DFT results

Compound & Symmetry & System & Functional & Remark & Result \\
\hline
BaPbBO₃Br & P3 & (0001) biaxial strain, ε = +1.2% & r2SCAN & - & lowest optical phonon at the zone centre (negative if imaginary) 55.45 cm⁻¹; mean electronic relative permittivity 3.128; long-wavelength refractive index (mean over directions) 1.768; birefringence (extraordinary less ordinary index) -0.035 \\
HgTlBiSnBr₄ & Cm & - & PBEsol & doubtful: it relaxed to a cell whose proportions differ from the given one's by over 8% & hole mass (harmonic mean over directions) 0.615 m_e \\